{"compound": "RbKCrO3", "space_group": "P-1", "method": "r2SCAN+U shifted to the HSE06 gap", "direct-transition absorption onset at α = 1 × 10⁴ cm⁻¹ [eV]": 3.89, "calculated blueshift of the absorption onset from the bandgap [eV]": 0.50, "direct-transition absorption onset at α = 10 × 10⁴ cm⁻¹ [eV]": 4.62, "direct contribution to the absorption coefficient at 589 nm [per μm]": 0.00, "photovoltaic efficiency limit of a 0.5 μm film from direct optical transitions [%]": 0.5}
{"compound": "Sn₂MnS₄", "space_group": "Imma", "method": "r2SCAN", "absolute local spin moment on Mn including SOC [μ_B]": 4.10, "total spin mag. moment incl. SO coupling [μB per formula unit]": 4.18}
{"compound": "PtPd₂Rh₂Fe₄", "space_group": "C2/m", "method": "r2SCAN", "volume magnetization μ_0M [T]": 1.46, "spin polarization at the Fermi level [%]": -46}
{"compound": "ordered Mg₀.₈Zn₀.₂Pd", "space_group": "P4/mmm", "method": "r2SCAN", "compression modulus [GPa]": 113}